First-principles data

ZrSnS4 (space group Imma), (110) surface, 5.1 Å film / optB88-vdW (remark: doubtful: it includes the strain energy of another functional's geometry) / surface energy: 0.5 J m⁻²
(100) TiGeSi surface (space group Fdd2), 6.1 Å slab / PET-OMAD-S (machine-learned potential) / surface energy: 2.0 J m⁻²
(100) orthorhombic nickel germanide surface (space group Pnma), 10.6 Å slab / PBEsol / surface energy: 2.0 J m⁻²
(110) zinc-blende cadmium telluride surface (space group F-43m), 9.3 Å slab / PET-OMat-S+D3(BJ) (machine-learned potential) / surface energy: 0.4 J m⁻²
Ni3Sn2Sb2 (space group C2/m), (001) surface, 5.1 Å film / PBE (remark: doubtful: it includes the strain energy of another functional's geometry) / surface energy: 0.5 J m⁻²
(110) Ba2CaMoO6 surface (space group Fm-3m), 12.0 Å slab / PET-MAD-S 1.6+D3(BJ) (machine-learned potential) / surface energy: 1.3 J m⁻²
(10-10) Pd6GeSi2 surface (space group P-62m), 22.7 Å slab / PBEsol / surface energy: 1.7 J m⁻²
(010) In2Ga3As4Sb surface (space group Cm), 8.4 Å slab / PBE (remark: doubtful: it includes the strain energy of another functional's geometry) / surface energy: 0.5 J m⁻²
(110) chalcopyrite silver indium sulfide surface, 6.2 Å slab / PET-OMAD-S (machine-learned potential) / surface energy: 0.4 J m⁻²
(11-20) CaBe2As2 surface (space group P-3m1), 7.7 Å slab / PET-OMat-S+D3(BJ) (machine-learned potential) / surface energy: 1.0 J m⁻²
(010) In2GaAsSb2 surface (space group Imm2), 20.2 Å slab / MACE-MPA-0 (machine-learned potential) / surface energy: 0.4 J m⁻²
(010) Sc2TaNbO8 surface (space group Cmmm), 3.5 Å slab / r²SCAN+D3(BJ)-ATM / surface energy: 1.2 J m⁻²
(010) MgCu2TiO4 surface (space group C2/m), 6.1 Å slab / MACE-MPA-0 (machine-learned potential) / surface energy: 0.7 J m⁻²
(001) RuRhO4 surface (space group P21/c), 7.7 Å slab / PBE / surface energy: 1.3 J m⁻²
(10-11) Cu2Al3 surface (space group R-3m), 9.8 Å slab / PBE / surface energy: 1.0 J m⁻²
Ti6GaAl5 (space group C2/m), (001) surface, 11.8 Å film / PW91 (remark: doubtful: it includes the strain energy of another functional's geometry) / surface energy: 1.7 J m⁻²
(110) chromium vanadate surface (space group I41md), 4.6 Å slab / SevenNet-0 (machine-learned potential) / surface energy: 0.6 J m⁻²
epsilon-Ti2N (space group P42/mnm), (001) surface, 4.6 Å film / r2SCAN (remark: doubtful: it includes the strain energy of another functional's geometry) / surface energy: 2.8 J m⁻²
(10-11) A7 antimony surface, 7.2 Å slab / optB86b-vdW (remark: doubtful: it includes the strain energy of another functional's geometry) / surface energy: 0.5 J m⁻²
rock-salt SnSe (space group Fm-3m), (001) surface, 17.8 Å film / PBEsol / surface energy: 0.2 J m⁻²
(11-20) WC-type niobium nitride surface, 11.8 Å slab / PET-OMat-S (machine-learned potential) / surface energy: 2.7 J m⁻²
(110) Mg2PtAg surface (space group P4/mmm), 6.6 Å slab / PBE (remark: doubtful: it includes the strain energy of another functional's geometry) / surface energy: 1.1 J m⁻²
GeSiO4 (space group P21), (001) surface, 7.0 Å film / SevenNet-l3i5 (machine-learned potential) / surface energy: 1.4 J m⁻²
WMo (space group Imma), (001) surface, 13.5 Å film / LDA (remark: doubtful: it includes the strain energy of another functional's geometry) / surface energy: 3.4 J m⁻²